DFT results

compound; space group; functional; result
Rb2SrCr2O8; R-3m; r2SCAN + SOC; "valence spin splitting 0.00 meV; valence spin splitting coefficient α 0.00 eV Å; conduction spin splitting 0.00 meV; conduction spin splitting coefficient α 0.00 eV Å"
C12H18AgN5O3S; Pmn21, no. 31; r2SCAN+rVV10 shifted to the HSE06 gap; "onset of direct absorption at 1 per μm 4.60 eV; calculated onset above band gap 0.11 eV; onset of direct absorption at 10 per μm 4.65 eV; direct absorption at 589 nm 0.00 per μm; efficiency of an ideal solar cell 0.5 μm thick by direct absorption 0.0 %"